{"formula": "monoclinic Tl2Ag2TeS4", "sg": "C2/m, no. 12", "xc": "r2SCAN+SOC", "spin splitting of the valence band [meV]": 0.00, "k-linear spin-splitting coefficient of the valence band [eV Å]": 0.00, "conduction-band spin splitting Δc [meV]": 0.00, "coefficient α of the linear-in-k spin splitting in the conduction band [eV Å]": 0.00}
{"formula": "rhombohedral Ag7NiF12", "sg": "R-3, no. 148", "xc": "r2SCAN+U", "Ni–F nearest-neighbor distance [Å]": 2.01, "Ag–F nearest-neighbor distance [Å]": 2.18}
{"formula": "monoclinic Nb2Cr4Zn3C3", "sg": "C2/c, no. 15", "xc": "r2SCAN", "largest spin magnetic moment in an atom-centered sphere [μ_B]": 1.34, "energy of the lowest competing magnetic order relative to the lowest altermagnetic order [meV per magnetic atom]": -53}
{"formula": "monoclinic Sr6GaN", "sg": "C2/m, no. 12", "xc": "r2SCAN+rVV10", "ρ × λ (worst axis) [×10⁻¹⁶ Ω m²]": 61.9, "transport spin polarization Pt [%]": -9}
{"formula": "tetragonal FeNi3", "sg": "I4/mmm, no. 139", "xc": "r2SCAN", "ρ × λ (worst axis) [×10⁻¹⁶ Ω m²]": 8.46, "transport spin polarization Pt [%]": 76}
{"formula": "hexagonal UCoGe", "sg": "P6_3/mmc, no. 194", "xc": "r2SCAN", "Co–Ge nearest-neighbor distance [Å]": 2.44, "U–Co nearest-neighbor distance [Å]": 3.00}
{"formula": "orthorhombic Y2Ir2Ga", "sg": "Immm, no. 71", "xc": "r2SCAN", "E_form [eV/atom]": -0.94}
{"formula": "monoclinic K2Na2NpO4", "sg": "C2/m, no. 12", "case": "237Np Mössbauer spectroscopy", "xc": "r2SCAN", "isomer shift (IS) at the Np site relative to NpAl2 [mm/s]": -6}